Calculated properties

Compound, Space group, Case, Theory, Remark, Result
Hf(NEtMe)4 adsorbed on bare β-Si3N4(0001), -, 0.67 intact molecules per nm², r²SCAN+rVV10, "partly dissociated, with a bond stretched by over 18%; the surface is metastable, as it has a lower form", net Bader charge on the adsorbate -0.28 e; vacuum level shift on adsorption -1.41 eV
a regular Si-Si bond with added F near the interface of SiO2 on Si0.75Ge0.25(001) strained to Si, -, 1.6 Å into the Si0.75Ge0.25 from interface 1, r2SCAN, one site in one model; its depth differs with its charge; the same calculation in HSE06 missed its lab check, transition level above valence band of Si0.75Ge0.25 (+1/-1) 0.31 eV
bare Cu(100) substrate, -, "ordered monolayer of the sulfonic acid C4H10O3S (R-SO3H → RSO3* + ½ H2, R = butyl), surface density 4.51 molecules per nm², 2 in each cell", optB88-vdW on rev-vdW-DF2 geometries, not checked against measurements, "reaction energy per molecule (from the uncoated surface and the gas, negative if favourable) -1.89 eV"
amorphous phase of Y2Si2O7, -, "reaction Si-O + HF → Si-F + H-O of one molecule with one Si-O bond, minimum over the sampled bonds of this type", PBE0-D3(BJ) on r²SCAN+rVV10 geometries, "barely checked against measurements; a learned potential made the glass; probably about 0.2 eV too low, to judge by coupled cluster on molecules; the search is unsure in glasses with a metal; the molecule may have easier ways to react; the attacked bond doesn't fully break", transition-state energy (relative to the free gas and the empty glass) 0.10 eV
quartz (O2Si), "P3_221, No. 154", "silicon-site hafnium next to oxygen-site nitrogen, charge +1, spin 1, about C1 symmetry, nucleus: O with 2 Si at 1.60 to 1.62 Å, 2.62 Å from the atom with the most spin", r²SCAN on HSE06 geometries, -, quadrupole coupling eQVzz/h of ¹⁷O -4.80 MHz; net spin on the atom (in its Voronoi cell) 0.039 electrons
a-In-Zn-O (cation ratio In:Zn = 1:3), -, "O atom (bonded to 1 In and 3 Zn; 3.95 Å from the defect) at interstitial H (charge +1; as a hydroxyl; nearest metals Zn at 2.3 Å, Zn at 2.4 Å, In at 2.6 Å, In at 2.8 Å and In at 2.9 Å)", r2SCAN, such values missed their lab check; a learned potential made the glass, quadrupole coupling C_Q of ¹⁷O 2.01 MHz; field-gradient asymmetry η 0.72
gaseous SbClBr2, -, name: dibromochloroantimony, G0W0@ωB97X-D3(BJ)//ωB97X-D3(BJ), not checked against measurements, "binding energy of occupied level 2 (counted from the highest, with levels of like energy grouped) 10.7 eV; binding energy of occupied level 3 (counted from the highest, with levels of like energy grouped) 11.1 eV; binding energy of occupied level 4 (counted from the highest, with levels of like energy grouped) 11.7 eV; binding energy of occupied level 5 (counted from the highest, with levels of like energy grouped) 12.0 eV; binding energy of occupied level 6 (counted from the highest, with levels of like energy grouped) 12.9 eV; binding energy of occupied level 7 (counted from the highest, with levels of like energy grouped) 13.4 eV"
additional Br atom in a-TaN, -, "gas-phase Br2 in equilibrium with the half-filled most stable site, ideal-gas approximation, mean over simulation cells", RPBE on rescaled r²SCAN geometries, "not checked against measurements; a site's energy may be too low, if the glass itself settled; a most stable site has a host atom moved to another place, and a lower one may have been missed; a cell of the glass isn't fully settled; a learned potential made the glass", log10 of the gas pressure in bar (25 °C) 29.9; log10 of the gas pressure in bar (100 °C) 25.8; log10 of the gas pressure in bar (400 °C) 18.4
Hf0.5Zr0.5O2/SiO2/(001) Si heterostructure, -, Si atom (bonded to 4 O at 1.62 to 1.75 Å; 2.5 Å from the defect's centre; 1.7 Å into the amorphous SiO2 from the Si/SiO2 interface at the channel's lower face) at an O vacancy (charge +2; 1.7 Å into the amorphous SiO2 from the SiO2/Hf0.5Zr0.5O2 interface nearest the channel's lower face) in a stack, HSE06 ΔSCF, atoms' shifts narrowly missed their lab check; one small model of the interface; the frozen core made Si's shifts 12% too large in test molecules; includes this model's interface dipole; not converged with the cell's size, core-level Si 2p binding-energy shift (relative to the mean line inside the Si without the defect) 5.16 eV
near-interface Si dangling bond with three Si back-bonds at HfO2/Si(001), -, "0.7 Å into the Si from interface 2, the lower (001) face of Si against HfO2, total charge 0, reaction: Si• + H2S → Si-SH + H", HISS, "one path at one site in one model; a route with other bond changes is lower; the released atom ends up bonded, not free; not checked against measurements", energy of the transition state relative to the neutral dangling bond alone and H2S in the gas 0.63 eV
Mn_6/ZrN(100) (clean surface), -, "putative global minimum, unreacted with the surface", PBEsol, the same calculation in r2SCAN+rVV10 missed its lab check, binding energy per atom against isolated adatoms (positive if bound) 1.04 eV; energy to detach one atom as an isolated adatom 1.21 eV; binding energy per atom against free atoms (positive if bound) 3.34 eV; energy to split into adsorbed clusters of 4 and 2 atoms 1.93 eV; energy to split into adsorbed clusters of 3 and 3 atoms 2.65 eV
ferroelectric orthorhombic HfO2, -, "hafnium-site silicon next to interstitial hydrogen, charge 0, spin 1/2, about C1 symmetry, nucleus: O with 3 Hf at 2.06 to 2.13 Å, 2.78 Å from the atom with the most spin", PBEsol on HSE06 geometries, this charge is never the stable one; the electron may be partly the host's own, isotropic ¹⁷O hyperfine coupling a -16.8 MHz; axial ¹⁷O hyperfine coupling b (A∥ = a + 2b) -3.82 MHz; quadrupole coupling eQVzz/h of ¹⁷O 1.35 MHz; net spin on the atom (in its Voronoi cell) 0.035 electrons